First-principles data

* Ba2ZnSe3 [Pnma, #62]: r2SCAN+rVV10 elastic shear modulus 24.3 GPa, Young's modulus E 61.2 GPa, Poisson ratio (ν) 0.26, crystallographic density D_x 5.42 g/cm3, incompressibility K 42.2 GPa, universal anisotropy index A^U 0.24
* Ca2AlGe2 [C2/m, #12]: r2SCAN meta-GGA elastic shear modulus 28.8 GPa, Young's modulus E 72.7 GPa, Poisson ratio (ν) 0.26, crystallographic density D_x 3.64 g/cm3, incompressibility K 49.7 GPa, universal anisotropy index A^U 0.81
* La2Pt3Ga6 [P-62m]: r2SCAN meta-GGA elastic shear modulus 26.8 GPa, Young's modulus E 74.0 GPa, Poisson ratio (ν) 0.38, crystallographic density D_x 9.65 g/cm3, incompressibility K 101 GPa, universal anisotropy index A^U 0.02
* Zr3PS3 [I4132, #214]: r2SCAN meta-GGA elastic shear modulus 60.1 GPa, Young's modulus E 146 GPa, Poisson ratio (ν) 0.22, crystallographic density D_x 4.70 g/cm3, incompressibility K 85.6 GPa, universal anisotropy index A^U 0.70
* VIrZn2 [F-43m, #216]: r2SCAN meta-GGA elastic shear modulus 36.3 GPa, Young's modulus E 103 GPa, Poisson ratio (ν) 0.41, crystallographic density D_x 11.5 g/cm3, incompressibility K 200 GPa, universal anisotropy index A^U 25
* Ba2La4As3N2 [I4/mmm, #139]: r2SCAN+rVV10 elastic shear modulus 29.1 GPa, Young's modulus E 75.1 GPa, Poisson ratio (ν) 0.29, crystallographic density D_x 5.84 g/cm3, incompressibility K 59.2 GPa, universal anisotropy index A^U 0.79
* Sc5AsSe4 [Immm, #71]: r2SCAN meta-GGA elastic shear modulus 48.8 GPa, Young's modulus E 124 GPa, Poisson ratio (ν) 0.27, crystallographic density D_x 5.01 g/cm3, incompressibility K 88.1 GPa, universal anisotropy index A^U 1.3
* NbNiZn [P63/mmc]: r2SCAN meta-GGA elastic shear modulus 82.9 GPa, Young's modulus E 216 GPa, Poisson ratio (ν) 0.30, crystallographic density D_x 8.77 g/cm3, incompressibility K 180 GPa, universal anisotropy index A^U 0.37
* MgHf2Zr3 [P4/mmm, #123]: r2SCAN meta-GGA elastic shear modulus 38.6 GPa, Young's modulus E 99.1 GPa, Poisson ratio (ν) 0.29, crystallographic density D_x 7.88 g/cm3, incompressibility K 74.8 GPa, universal anisotropy index A^U 2.1
* SrBiIn2O6 [R3, #146]: r2SCAN meta-GGA elastic shear modulus 50.1 GPa, Young's modulus E 133 GPa, Poisson ratio (ν) 0.33, crystallographic density D_x 7.24 g/cm3, incompressibility K 122 GPa, universal anisotropy index A^U 0.25
* Y4RhSn8 [Pmm2]: r2SCAN meta-GGA elastic shear modulus 35.5 GPa, Young's modulus E 90.7 GPa, Poisson ratio (ν) 0.28, crystallographic density D_x 7.07 g/cm3, incompressibility K 67.0 GPa, universal anisotropy index A^U 0.25
* CaMo3O(PO4)3 [P21/m, #11]: r2SCAN+U elastic shear modulus 39.2 GPa, Young's modulus E 101 GPa, Poisson ratio (ν) 0.29, crystallographic density D_x 4.01 g/cm3, incompressibility K 64.8 GPa, universal anisotropy index A^U 2.9
* Sc6RuIr5 [Cmmm, #65]: r2SCAN meta-GGA elastic shear modulus 87.9 GPa, Young's modulus E 226 GPa, Poisson ratio (ν) 0.29, crystallographic density D_x 11.2 g/cm3, incompressibility K 177 GPa, universal anisotropy index A^U 0.00
* Mg2Co3Si [P63/mmc, #194]: r2SCAN meta-GGA elastic shear modulus 80.9 GPa, Young's modulus E 200 GPa, Poisson ratio (ν) 0.24, crystallographic density D_x 5.31 g/cm3, incompressibility K 127 GPa, universal anisotropy index A^U 0.09
* SiO2 [Cmcm]: r2SCAN meta-GGA elastic shear modulus 51.4 GPa, Young's modulus E 136 GPa, Poisson ratio (ν) 0.32, crystallographic density D_x 1.88 g/cm3, incompressibility K 126 GPa, universal anisotropy index A^U 0.72 [measured: SiO2 (amorphous): Young's modulus 70 GPa (293 K), bulk modulus 37.8 GPa (298 K); SiO2 (amorphous, fused quartz fiber): density 2.2 g/cm³; SiO2 (amorphous, fused quartz): shear modulus 31 GPa (293 K); SiO2 (amorphous, vitreous): Poisson's ratio 0.17 (298 K)]
* NiGa2MoO6 [C2/c, #15]: r2SCAN+U elastic shear modulus 64.4 GPa, Young's modulus E 173 GPa, Poisson ratio (ν) 0.34, crystallographic density D_x 5.77 g/cm3, incompressibility K 179 GPa, universal anisotropy index A^U 0.32